Calculated properties

Compound & Space group & System & Method & Remark & Result \\
\hline
CaSn2F6 & P-1 & H at an interstitial site (H_i) & r2SCAN+rVV10 with HSE06 band edges & - & zero phonon line (hole capture at charge -1) 2.16 eV; relaxation energy (hole capture at charge -1) 1.13 eV; mean phonon energy (hole capture at charge -1) 42 meV; lower bound on the Huang Rhys factor (hole capture at charge -1) 27.1; classical barrier to nonradiative capture (hole capture at charge -1) 0.23 eV; emission peak if radiative (hole capture at charge -1) 1.03 eV \\
Ag2BeSnTe4 & I-42m & - & GW (G0W0@HSE06) & - & calculated band gap 0.56 eV \\
thortveitite-type scandium digermanate & C2/m & Fe incorporated on the Sc sublattice (Fe_Sc), at the chemical potential limit most favorable to the defect & r2SCAN with HSE06 band edges & further charges may be stable; The perfect crystal gains by a distortion that a defect or a carrier set off in another calculation, so it is probably unstable at 0 K, and these numbers are for the undistorted form & formation energy with Fermi level at valence band top (charge +1) -0.84 eV; formation energy with Fermi level at valence band top (charge 0) 0.57 eV \\
Mg6GeO8 & Fm-3m & Mg on the Ge site (Mg_Ge), at the chemical potential limit most favorable to the defect & r2SCAN with HSE06 band edges & further charges may be stable & formation energy with Fermi level at valence band top (charge -1) 5.24 eV; formation energy with Fermi level at valence band top (charge -2) 8.00 eV \\
kermesite (antimony oxysulfide) & - & S on the Sb site (S_Sb), 2i position, fractional coordinates 0.01, 0.16, 0.13 & r2SCAN+rVV10 with HSE06 band edges & - & transition level below conduction band (+1/-1) 0.41 eV \\
Ba2ZrTiS6 & R-3m & - & HSE06 + spin-orbit coupling & - & undoped Seebeck coefficient (a, 300 K) -274 μV/K; undoped Seebeck coefficient (c, 300 K) -815 μV/K \\
cubic LaPd3(100) deposited on monoclinic aluminum niobate (001) & - & - & r2SCAN+rVV10 & - & interface dipole 0.53 eV \\
double perovskite NaLa2IrO6 & - & - & r2SCAN & - & field gradient Vzz (Ir) 24.5 ×10²¹ V/m²; field gradient's asymmetry (Ir) 0.13; quadrupole coupling size (Ir) 483 MHz; highest NQR line (Ir) 242 MHz \\
Bi2Te2Se/zirconium nitride bromide heterobilayer & - & - & r2SCAN+rVV10 & - & interface dipole 0.069 eV \\
Ca5SbP2 & I4/mcm & - & r2SCAN+rVV10 & - & electron mass (in the ab plane) 0.49 m_e; electron mass (along c) 0.89 m_e \\
LaPt4Sn12 & Im-3 & - & r2SCAN & - & field gradient Vzz (Pt) 6.70 ×10²¹ V/m²; field gradient's asymmetry (Pt) 0.00 \\
Co6Ni3Ir & P2_1/m & 193Ir Mössbauer resonance & r2SCAN & - & quadrupole splitting (Ir) 0.36 mm/s; field gradient Vzz (Ir) 2.32 ×10²¹ V/m²; field gradient's asymmetry (Ir) 0.14 \\
SrYPt4 & F-43m & - & r2SCAN & - & field gradient Vzz (Pt) -24.0 ×10²¹ V/m²; field gradient's asymmetry (Pt) 0.00 \\
C6H18Cl2MnN18O4 & P3 & - & r2SCAN + spin-orbit coupling & - & magnetic anisotropy constant 0.0061 MJ/m³; magnetic anisotropy energy 0.017 meV per magnetic atom \\
hexagonal lanthanum sesquioxide & - & Ir incorporated on the La sublattice (Ir_La) & r2SCAN with HSE06 band edges & - & transition level above valence band (+3/+2) 1.58 eV; transition level below conduction band (+3/+2) 3.71 eV; transition level above valence band (+2/0) 2.02 eV; transition level below conduction band (+2/0) 3.27 eV; transition level above valence band (0/-1) 2.75 eV; transition level below conduction band (0/-1) 2.54 eV \\
NaAg3F6 & Amm2 & - & r2SCAN shifted to the HSE06 gap & - & direct absorption at 589 nm 20 per μm \\